Calculated properties

With PBEsol, we obtain for O at the asymmetric 35.4° grain boundary (1 -4 1)/(-11 -4 5) (Σ27) in bcc Mo (lowest-energy configuration found, 3.17 solute atoms/nm²) (remark: not checked against measurements; the solute changed the boundary's structure) a mean solute segregation energy relative to the most stable bulk Mo site (negative for binding) of -2.86 eV.